First-principles data

Ga3AlPAs3 in Pc, Sn substituting for Al, 1 in 4 by r²SCAN => energy of substitution 1.41 eV
Al2NP in P3m1, O substituting for P (site 2 of 2), 1 in 8 by HSE (remark: doubtful: it includes the strain energy of another functional's geometry) => energy of substitution -3.43 eV
ZnGeO3 in Pnma, Se substituting for Zn, 1 in 8 by PET-OMAD-S (machine-learned potential) => energy of substitution 4.50 eV
CdZnSi2As4 in I-4, Hg substituting for Zn, 1 in 8 by PBEsol+D3(BJ) (remark: doubtful: it includes the strain energy of another functional's geometry) => energy of substitution 0.62 eV
Mg2LaPd2 in I4/mmm, Sc substituting for La, 1 in 5 by MACE-MPA-0 (machine-learned potential) => energy of substitution 0.94 eV
NaBa3Ru2O9 in P-3m1, Sr substituting for Ba (site 1 of 2), 1 in 6 by r²SCAN+SOC (remark: doubtful: it includes the strain energy of another functional's geometry) => energy of substitution 0.15 eV
MnFeCo2Ni4 in P4/mmm, Ir substituting for Co (next to 4 Mn and 8 Ni), 1 in 8 by MACE-MPA-0 (machine-learned potential) => energy of substitution -0.30 eV
HfTiSe$_{2}$Te$_{2}$ in P3m1, #156, point defect $\mathrm{I_{Te}}$ (site 2 of 4), 1 in every 12 substituted by HSE06+D3(BJ) (remark: doubtful: it includes the strain energy of another functional's geometry) => energy of substitution -0.33 eV
CaPdF$_{4}$ in I4/mcm, #140, point defect $\mathrm{Bi_{Ca}}$, 1 in every 4 substituted by PET-OMat-S (machine-learned potential) => energy of substitution 5.01 eV
ScPdGa$_{4}$ in P2$_{1}$/m, #11, point defect $\mathrm{Cd_{Ga}}$ (10-fold site), 1 in every 16 substituted by GGA-PBEsol => energy of substitution 0.49 eV
germanium(II) fluoride in P2$_{1}$2$_{1}$2$_{1}$, #19, point defect $\mathrm{Cu_{Ge}}$, 1 in every 8 substituted by rVV10 => energy of substitution 2.34 eV
LaSAt in R$\bar{3}$m, #166, point defect $\mathrm{As_{S}}$, 1 in every 8 substituted by r²SCAN+D3(BJ) => energy of substitution 3.41 eV
TiMo3S2Se6 in Cm, N substituting for S (next to 3 Mo), 1 in 4 by r²SCAN+D3(BJ) => energy of substitution 1.95 eV
Pd$_{3}$AuSb$_{8}$ in R$\bar{3}$, #148, point defect $\mathrm{Pb_{Sb}}$ (next to 1 Au, 2 Pd and 1 Sb), 1 in every 16 substituted by r²SCAN => energy of substitution 0.31 eV
Ga3Al4N7 in Cm, Fe substituting for Ga (site 3 of 3), 1 in 6 by GGA-PBEsol => energy of substitution 2.19 eV
CrMo$_{2}$CN$_{2}$ in P$\bar{6}$m2, #187, point defect $\mathrm{S_{N}}$, 1 in every 8 substituted by r²SCAN+rVV10 (remark: doubtful: the cells may be in different spin or electronic states, so their differences needn't come from the stated change) => energy of substitution 0.53 eV
Ge3SiC4 in Pm, Sn substituting for Si, 1 in 4 by GGA-PBEsol => energy of substitution 0.87 eV
Ti$_{5}$TaAl$_{6}$ in Cmmm, #65, point defect $\mathrm{Zr_{Ti}}$ (next to 8 Al, 1 Ta and 3 Ti), 1 in every 15 substituted by mBEEF (remark: doubtful: it includes the strain energy of another functional's geometry) => energy of substitution 0.08 eV
Ti$_{2}$In$_{3}$ in P4/m, #83, substitutional vanadium impurity at the titanium site, 1 in every 12 substituted by HSE => energy of substitution -0.19 eV
Ta$_{2}$Ti$_{3}$C$_{5}$ in R$\bar{3}$m, #166, point defect $\mathrm{N_{C}}$ (next to 6 Ti), 1 in every 20 substituted by r²SCAN => energy of substitution -1.94 eV
YbCoIn$_{5}$ in P4/mmm, #123, point defect $\mathrm{Pb_{In}}$ (12-fold site), 1 in every 20 substituted by GGA-PBEsol => energy of substitution 0.21 eV
Ba$_{3}$SrAs in R$\bar{3}$m, #166, point defect $\mathrm{La_{Ba}}$, 1 in every 21 substituted by r²SCAN => energy of substitution 0.21 eV
Ba2BiTaO6 in R-3, La substituting for Ta, 1 in 4 by GGA-PBEsol => energy of substitution 3.57 eV
AgCrTiS$_{4}$ in I2$_{1}$2$_{1}$2$_{1}$, #24, point defect $\mathrm{As_{S}}$ (next to 1 Ag, 2 Cr and 1 Ti), 1 in every 16 substituted by HSE (remark: doubtful: it includes the strain energy of another functional's geometry) => energy of substitution 2.42 eV